Simulation summary

[DFT (r2SCAN)] KCu2H3Se2O10 [C2/m, #12]: nearest neighbours (H–O) = 0.98 Å, nearest neighbours (Se–O) = 1.62 Å, nearest neighbours (Cu–O) = 1.94 Å, nearest neighbours (K–O) = 2.72 Å
[r²SCAN+rVV10] Ag2CuAsSe4 [I-4, #82]: nearest neighbours (Cu–Se) = 2.37 Å, nearest neighbours (As–Se) = 2.39 Å, nearest neighbours (Ag–Se) = 2.61 Å
[DFT (r2SCAN)] SrCuP2O7 [P21/c, #14]: nearest neighbours (P–O) = 1.50 Å, nearest neighbours (Cu–O) = 1.91 Å, nearest neighbours (Sr–O) = 2.50 Å
[r²SCAN+U] TiVO4 [Cm, #8]: nearest neighbours (V–O) = 1.73 Å, nearest neighbours (Ti–O) = 1.90 Å
[DFT (r2SCAN)] Hf6VSb2 [P-62m, #189]: nearest neighbours (Hf–V) = 2.63 Å, nearest neighbours (Hf–Sb) = 2.97 Å
[DFT (r2SCAN)] Pd3Se4 [Fd-3m, #227]: nearest neighbours (Pd–Se) = 2.47 Å
[DFT (r2SCAN)] KNaSmTaO5 [P4/nmm, #129]: nearest neighbours (Ta–O) = 1.84 Å, nearest neighbours (Na–O) = 2.27 Å, nearest neighbours (Sm–O) = 2.45 Å, nearest neighbours (K–O) = 2.86 Å
[DFT (r2SCAN)] K2LiAlP2 [Ibam, #72]: nearest neighbours (Al–P) = 2.42 Å, nearest neighbours (Li–P) = 2.64 Å, nearest neighbours (K–P) = 3.29 Å
[DFT (r2SCAN)] CaY2O4 [Fd-3m, #227]: nearest neighbours (Y–O) = 2.28 Å, nearest neighbours (Ca–O) = 2.29 Å
[r²SCAN+rVV10] AgZnInSe3 [Cm, #8]: nearest neighbours (Zn–Se) = 2.40 Å, nearest neighbours (In–Se) = 2.55 Å, nearest neighbours (Ag–Se) = 2.62 Å
[DFT (r2SCAN)] Sc3P2 [Pnma, #62]: nearest neighbours (Sc–P) = 2.60 Å
[r²SCAN+rVV10] AlSiS [R-3m, #166]: nearest neighbours (Si–Si) = 2.30 Å, nearest neighbours (Al–S) = 2.34 Å
[DFT (r2SCAN)] YbAu2Si2 [I4/mmm, #139]: nearest neighbours (Si–Si) = 2.28 Å, nearest neighbours (Au–Si) = 2.55 Å, nearest neighbours (Yb–Si) = 3.23 Å
[DFT (r2SCAN)] La4FeOS6 [Cm, #8]: nearest neighbours (Fe–S) = 2.18 Å, nearest neighbours (La–O) = 2.36 Å, nearest neighbours (La–S) = 2.84 Å
[DFT (r2SCAN)] K2UGeO6 [P42/m, #84]: nearest neighbours (Ge–O) = 1.77 Å, nearest neighbours (U–O) = 1.83 Å, nearest neighbours (K–O) = 2.50 Å
[r²SCAN+rVV10] Rb2SiS3 [C2/m, #12]: nearest neighbours (Si–S) = 2.07 Å, nearest neighbours (Rb–S) = 3.26 Å
[DFT (r2SCAN)] Ba2Sr(PO4)2 [R-3m, #166]: nearest neighbours (P–O) = 1.53 Å, nearest neighbours (Ba–O) = 2.55 Å, nearest neighbours (Sr–O) = 2.64 Å
[r²SCAN+U] NiMnTeO6 [P42nm, #102]: nearest neighbours (Mn–O) = 1.91 Å, nearest neighbours (Te–O) = 1.93 Å, nearest neighbours (Ni–O) = 2.01 Å
[DFT (r2SCAN)] Ca5P3F [P63/mcm, #193]: nearest neighbours (Ca–F) = 2.60 Å, nearest neighbours (Ca–P) = 2.82 Å
[DFT (r2SCAN)] RbZn(SO4)Cl [P21/c]: nearest neighbours (S–O) = 1.45 Å, nearest neighbours (Zn–O) = 1.95 Å, nearest neighbours (Zn–Cl) = 2.19 Å, nearest neighbours (Rb–O) = 2.91 Å
[DFT (r2SCAN)] Ag2MgGaF7 [Imma, #74]: nearest neighbours (Ga–F) = 1.88 Å, nearest neighbours (Mg–F) = 1.96 Å, nearest neighbours (Ag–F) = 2.36 Å
[r²SCAN+rVV10] Sb4Te3 [R-3m, #166]: nearest neighbours (Sb–Sb) = 2.92 Å, nearest neighbours (Sb–Te) = 3.01 Å
[DFT (r2SCAN)] Tl3InF6 [Fm-3m, #225]: nearest neighbours (In–F) = 2.07 Å, nearest neighbours (Tl–F) = 2.58 Å
[r²SCAN+rVV10] αII-VO(PO4): nearest neighbours (P–O) = 1.53 Å, nearest neighbours (V–O) = 1.58 Å
[DFT (r2SCAN)] Sr2FeN2 [P-1, #2]: nearest neighbours (Fe–N) = 1.78 Å, nearest neighbours (Sr–N) = 2.54 Å
[DFT (r2SCAN)] Zn2SnSiAs4 [I-4, #82]: nearest neighbours (Si–As) = 2.37 Å, nearest neighbours (Zn–As) = 2.45 Å, nearest neighbours (Sn–As) = 2.61 Å
[DFT (r2SCAN)] Ba3SnO4 [Pmn21, #31]: nearest neighbours (Sn–O) = 2.04 Å, nearest neighbours (Ba–O) = 2.61 Å
[r²SCAN+rVV10] Pb3SnTe4 [Pmn21]: nearest neighbours (Sn–Te) = 2.96 Å, nearest neighbours (Pb–Te) = 3.01 Å
[r²SCAN+rVV10] Janus SnSeS [P3m1]: nearest neighbours (Sn–S) = 2.60 Å, nearest neighbours (Sn–Se) = 2.68 Å
[DFT (r2SCAN)] Cu2WO5 [C2/m, #12]: nearest neighbours (W–O) = 1.75 Å, nearest neighbours (Cu–O) = 1.90 Å
[DFT (r2SCAN)] BaGaTeO6 [P-31c, #163]: nearest neighbours (Te–O) = 1.92 Å, nearest neighbours (Ga–O) = 1.98 Å, nearest neighbours (Ba–O) = 2.69 Å
[r²SCAN+rVV10] HgCd2Se2S [Cmc21]: nearest neighbours (Cd–S) = 2.53 Å, nearest neighbours (Hg–S) = 2.55 Å, nearest neighbours (Cd–Se) = 2.64 Å